formula & space group & system & theory & result \\
\hline
Y2CuZnAs2O2 & P-4m2 & +2.4% biaxial strain in the (110) plane, other dimensions held & DFT (PBEsol) & DOS within ~0.2 eV of E$_{F}$ 0.188 states/eV per atom; elastic strain energy 10.67 meV/atom; mean in-plane stress (negative in compression) 4.103 GPa \\
Hf4CoSi & I422 & on the lattice of Ta4CoSi & DFT (r2SCAN) & DOS within ~0.2 eV of E$_{F}$ 0.771 states/eV per atom; orientationally averaged unscreened plasma frequency 2.872 eV; Drude plasma frequency for light polarized in the basal plane 2.107 eV; ħω_p,c 3.984 eV; ρ$_{0λ}$ averaged over transport directions 17.13 10⁻¹⁶ Ω m²; resistivity–mean free path product in the basal plane 27.42 10⁻¹⁶ Ω m² \\
ScTa$_{3}$Nb$_{4}$ & P4/mmm & - & HISS & DOS within ~0.2 eV of E$_{F}$ 1.086 states/eV per atom \\
ScZrRh2 & Fm-3m & - & MS2 & DOS within ~0.2 eV of E$_{F}$ 0.802 states/eV per atom; Fermi-surface average of v$_{F}$ 4.215 10⁵ m/s \\
ordered Hf$_{0.5}$Zr$_{0.5}$Rh$_{3}$ & P4/mmm & constrained to the HfNbRh$_{6}$ lattice & HISS+SOC & DOS within ~0.2 eV of E$_{F}$ 0.488 states/eV per atom \\
Ca$_{2}$AgAl$_{7}$ & P4mm & - & SG4 & DOS within ~0.2 eV of E$_{F}$ 0.227 states/eV per atom \\
Cu3AsTe2Se2 & C2 & +3% uniaxial strain along [001] & TASK & DOS within ~0.2 eV of E$_{F}$ 0.261 states/eV per atom \\
Pb$_{2}$CuS$_{3}$ & Immm & - & MS-B86bl & DOS within ~0.2 eV of E$_{F}$ 0.139 states/eV per atom \\
CdSnN$_{2}$ & R$\bar{3}$m & - & DFT (PBEsol) & DOS within ~0.2 eV of E$_{F}$ 0.081 states/eV per atom \\
MgRh$_{2}$NiC & P4/mmm & - & hybrid DFT (HSE06) & DOS within ~0.2 eV of E$_{F}$ 0.082 states/eV per atom \\
LaCuRhGe2 & I-4m2 & - & DFT (r2SCAN) & DOS within ~0.2 eV of E$_{F}$ 0.662 states/eV per atom; orientationally averaged unscreened plasma frequency 4.585 eV; Drude plasma frequency for light polarized in the basal plane 4.026 eV; ħω_p,c 5.536 eV; ρ$_{0λ}$ averaged over transport directions 12.30 10⁻¹⁶ Ω m²; resistivity–mean free path product in the basal plane 13.78 10⁻¹⁶ Ω m² \\
Y3Co2Ga & P4/mmm & -2.25% biaxial strain in the (001) plane & r²SCAN+SOC & DOS within ~0.2 eV of E$_{F}$ 0.504 states/eV per atom; maximum spin magnetic moment on a single atom 1.448 μB; maximum absolute site-resolved orbital moment m$_{orb}$ 0.053 μB \\